Computed values

a-InGaZnO₄ at a low density of 4.75 g/cm³, O atom (bonded to 3 Ga at 1.90 to 1.97 Å), non-defective cell, melt-quench realization 1 by r2SCAN (remark: such values missed their lab check; a learned potential made the glass) -> ¹⁷O C_Q 5.09 MHz, electric-field-gradient (EFG) asymmetry η 0.22